r2SCAN+D3(BJ) gives Li$_2$LaAlO$_4$ (I$\bar{4}$2m) a ΔE$_f$ of -3.05 eV atom⁻¹.
HISS predicts that RbLiH2I4 (I222) has a theoretical direct band gap of 5.037 eV and an orientationally averaged effective hole mass (harmonic average) of 0.782 mₑ.
r2SCAN+D3(BJ) gives Bi$_3$AsSe$_6$ (R3m) (+2% equibiaxial strain in (0001)) a wavenumber of the lowest-lying optical phonon at the Brillouin zone centre (negative if imaginary) of -52.73 cm^-1.
LDA+SOC gives MgSiPSb (I2$_1$2$_1$2$_1$) (remark: doubtful: it includes the strain energy of another functional's geometry) a ΔE$_f$ of -0.18 eV atom⁻¹.
PBEsol predicts that Ti$_4$FeNi (P4/mmm) has a wavenumber of the lowest-lying optical phonon at the Brillouin zone centre (negative if imaginary) of 103.5 cm^-1.
PBEsol gives AgCuIn$_2$Se$_4$ (I$\bar{4}$2m) (remark: without LO-TO splitting) a highest phonon wavenumber at q = 0 (without LO–TO splitting) of 209 cm^-1.
SevenNet-0 (machine-learned potential) predicts that NiO (P42/mmc) has a wavenumber of the lowest-lying optical phonon at the Brillouin zone centre (negative if imaginary) of -270.6 cm^-1.
rVV10 gives Sn$_2$PtSSe$_5$ (P3m1) a ΔE$_f$ of -0.32 eV atom⁻¹.
r2SCAN gives CaTiF$_5$ (C2/c) a total magnetic moment per atom of 0.14 μB/atom.
PBEsol predicts that Ga$_2$Al$_2$N$_3$As (P3m1) has a density of states within about 0.2 eV of the Fermi energy of 0.138 states/eV per atom.
MACE-MPA-0 (machine-learned potential) predicts that Mg$_7$S$_2$Se$_3$Te$_2$ (R3m) ((0001)-plane biaxial strain: +2%, cell clamped out of plane) has a strain energy of 7.327 meV atom⁻¹ and an average in-plane stress (σ$_{xx}$ + σ$_{yy}$)/2 (tensile > 0) of 2.019 GPa.
WC gives Ti$_4$In$_3$ (P6/mmm) (remark: without LO-TO splitting) a highest phonon wavenumber at q = 0 (without LO–TO splitting) of 283 cm^-1.
PET-MAD-S 1.6 (machine-learned potential) predicts that ZrZn$_2$Ge (P4/mmm) has a C$_{44}$ of 58.40 GPa, a Poisson's ratio from the Hill-averaged bulk and shear moduli of 0.276, a polycrystalline P-wave velocity of 4.928 km s⁻¹, a polycrystalline transverse sound velocity of 2.743 km s⁻¹ and a θ$_D$ from elastic constants of 358.0 K.
AM05 gives ZnGa$_2$Se$_4$ (P$\bar{4}$2m) a wavenumber of the lowest-lying optical phonon at the Brillouin zone centre (negative if imaginary) of 69.40 cm^-1.
r2SCAN+D3(BJ) predicts that Li$_2$BiSbSe$_4$ (P2/m) (remark: doubtful: it includes the strain energy of another functional's geometry) has a ΔE$_f$ of -0.78 eV atom⁻¹.
r2SCAN predicts that LaPd2B2C (I4/mmm) has an average volume per atom of 13.5 Å3/atom.